r2SCAN+U run on Ni₂GeO₄ (nickel orthogermanate) (Pnma, No. 62) finished: crystallographic density Dx = 5.65 g/cm3, decomposition energy ΔEd (compound minus competing phases) = 48 meV atom⁻¹
r2SCAN run on LiCd₃ (Pm3̄m, No. 221) finished: crystallographic density Dx = 7.16 g/cm3, decomposition energy ΔEd (compound minus competing phases) = 36 meV atom⁻¹, E_coh = 1.35 eV per atom, DOS at the Fermi level = 0.33 per eV per atom
r2SCAN run on BiSbTe₄ (P3m1, No. 156) finished: crystallographic density Dx = 6.62 g/cm3, decomposition energy ΔEd (compound minus competing phases) = 16 meV atom⁻¹, E_coh = 2.46 eV per atom
r2SCAN+rVV10 run on Th(TeO₃)₂ (thorium tellurite) (P2₁/c, No. 14) finished: crystallographic density Dx = 6.97 g/cm3, decomposition energy ΔEd (compound minus competing phases) = 51 meV atom⁻¹, E_coh = 5.29 eV per atom [experiment: Th(TeO3)2 (cubic): density = 5.95 g/cm³ (X-ray density, powder X-ray diffraction)]
r2SCAN run on NaCuGa2Te4 (I-42m) finished: crystallographic density Dx = 5.01 g/cm3, decomposition energy ΔEd (compound minus competing phases) = 85 meV atom⁻¹, E_coh = 2.92 eV per atom
r2SCAN run on PtCuSi (Pnma) finished: crystallographic density Dx = 11.05 g/cm3, decomposition energy ΔEd (compound minus competing phases) = 70 meV atom⁻¹, E_coh = 5.14 eV per atom, DOS at the Fermi level = 0.28 per eV per atom
r2SCAN run on CuFe₆Ga₂Ge₂Te₆ (P3̄m1, No. 164) finished: crystallographic density Dx = 6.51 g/cm3, decomposition energy ΔEd (compound minus competing phases) = 67 meV atom⁻¹, E_coh = 3.60 eV per atom, DOS at the Fermi level = 0.25 per eV per atom
r2SCAN run on Ho2HfO2N2 (Pbam) finished: crystallographic density Dx = 10.41 g/cm3, decomposition energy ΔEd (compound minus competing phases) = 92 meV atom⁻¹